{"compound": "NaNi2MnO6", "space_group": "C2", "method": "r²SCAN+U", "energy above competing phases [meV/atom]": 34}
{"compound": "+1.5%-strained GaSb", "method": "golden rule with model ε(q) on k·p from HSE with spin-orbit coupling, exact exchange interpolated by composition", "log10 of the direct electron Auger coefficient Cn [cm⁶/s]": -28.91}
{"compound": "Ag2ZnCl4", "space_group": "Fd-3m", "method": "r²SCAN+rVV10", "formation energy [eV/atom]": -1.0}
{"compound": "Si(001) + 1 Ga + 3 H (structure 367895)", "method": "PBEsol", "energy from the start [eV]": 0.17}
{"compound": "TiNbN2", "space_group": "R-3m", "method": "r2SCAN", "formation energy [eV/atom]": -1.5}
{"compound": "GaP:Zn ([Zn] = 10^19.85 cm⁻³, growth temperature 1000 °C, anion share 0.72)", "method": "HSE (33% exact exchange) defect energies in mass action", "log10 of the holes per cm³": 19.66, "supersaturation [eV]": 0.174}
{"compound": "MoS2: monolayer MoS2 with 1 Cl, 1 N and 1 H added, and 1 S removed, structure d38a99", "method": "PBEsol", "energy from the start [eV]": -1.36}
{"compound": "BaI2", "space_group": "Fm-3m", "method": "r2SCAN", "formation energy [eV/atom]": -2.1, "experiment": "BaI2 (Pnma): formation enthalpy = -144.7 kcal/mol (298.15 K)"}
{"compound": "Ni2In2Ga(0001)", "space_group": "P-3m1", "method": "PET-MAD, on a structure that it relaxed and DFT didn't", "adsorption energy of H by a learned potential, which relaxed the structure [eV]": -0.28, "adsorption energy of CO by a learned potential, which relaxed the structure [eV]": -1.12, "adsorption energy of H less that of CO by a learned potential, which relaxed the structure [eV]": 0.84}
{"compound": "ErScCl6", "space_group": "R-3", "method": "r²SCAN+rVV10", "formation energy [eV/atom]": -2.6}
{"compound": "GaAs:Be ([Be] = 10^18.03 cm⁻³, growth temperature 600 °C, anion share 0.5)", "method": "r²SCAN", "log10 of the holes per cm³": 17.99, "supersaturation [eV]": -0.883}
{"compound": "Ba2AuO2I", "space_group": "I4/mmm", "method": "r²SCAN+rVV10", "volume [Å³/atom]": 25}
{"compound": "Ir2MnGe", "space_group": "Fm-3m", "method": "r2SCAN", "density [g/cm³]": 15.15, "cohesive energy [eV/atom]": 5.65}
{"compound": "KSrBi2O6", "space_group": "Pmc21", "method": "r2SCAN", "formation energy [eV/atom]": -1.7}
{"compound": "CsNi2S4(0001)", "space_group": "R-3m", "method": "PBE", "work function [eV]": 1.0}
{"compound": "Pt6Pb4P", "space_group": "P-6m2", "method": "r2SCAN", "formation energy [eV/atom]": -0.2}
{"compound": "K2Li3InS4", "space_group": "P4222", "method": "PBEsol", "net magnetic moment [μB/atom]": 0.0}
{"compound": "ThRhSb", "space_group": "Pnma", "method": "r2SCAN", "formation energy [eV/atom]": -1.1}
{"compound": "ScCo4B4", "space_group": "I41/acd", "method": "r2SCAN", "net magnetic moment [μB/atom]": 0.2}
{"compound": "Y4MgNi4", "space_group": "Immm", "system": "H interstitial", "method": "r2SCAN", "binding energy of one added H atom [eV]": 0.56, "volume that one added H atom takes up [Å³]": 4.5, "change of the cell's net moment with one H atom added [μB]": 0.00}
{"compound": "MgCuAs", "space_group": "F-43m", "system": "(100) surface, another cut", "method": "r2SCAN", "surface energy [J/m2]": 1.1}
{"compound": "CsNi4Ga2Se2(001)", "space_group": "P4/mmm", "system": "NSP calculation", "method": "PBE", "work function [eV]": 1.1}
{"compound": "La2CuNbO6", "space_group": "P21/c", "method": "an optimally tuned hybrid (PBE-based)", "tuned share of exact exchange at short range [%]": 28.5, "spread of the Wannier function that it's tuned on [Å²]": 2.50}
{"compound": "PbFCl-type LaSeF", "space_group": "P4/nmm", "method": "r²SCAN+rVV10", "density [g/cm³]": 6.44, "energy above competing phases [meV/atom]": -19, "cohesive energy [eV/atom]": 5.98}